{"formula": "W", "sg": "Im3̄m, no. 229", "case": "hydrostatic stress fixed at σh = 2 GPa, tensile", "xc": "DFT (PBEsol)", "unit-cell edge length a [Å]": 3.160, "measured": "W (bcc, Im-3m) at ambient pressure: a = 3.165 Å (298 K)"}
{"formula": "perovskite SrTiO3 with 1 Mg for Ti and 1 O vacancy in 4 formula units", "case": "lowest arrangement found, stress-free, space group Pm, pseudocubic axes a ≤ b ≤ c", "xc": "DFT (PBEsol)", "remark": "not checked against measurements", "lattice parameter along the a axis [Å]": 3.889, "b-axis lattice constant [Å]": 3.913, "c-axis length [Å]": 3.941, "V_cell/Z [Å3]": 59.96, "avg. ∠M–X–M (X = anion linking MX₆ octahedra) [deg]": 167.7, "maximum absolute deviation of the lattice angles α, β, γ from 90° [deg]": 0.4}
{"formula": "LiC6", "sg": "P6/mmm", "xc": "DFT (PBEsol)", "unit-cell edge length a [Å]": 4.3095, "c-axis length [Å]": 3.6602, "measured": "a = 4.305, c = 3.706 Å (first-stage graphite intercalation compound)"}
{"formula": "a (100) superlattice of rutile TiO2 and ZrO2", "case": "1 and 1 cation planes in turn, stress-free, space group Cmc21, the ideal rutile cell's axes", "xc": "DFT (PBEsol)", "remark": "not checked against measurements", "lattice parameter along the a axis [Å]": 4.722, "b-axis lattice constant [Å]": 4.722, "c-axis length [Å]": 3.147, "V_cell/Z [Å3]": 35.06, "maximum absolute deviation of the lattice angles α, β, γ from 90° [deg]": 1.7}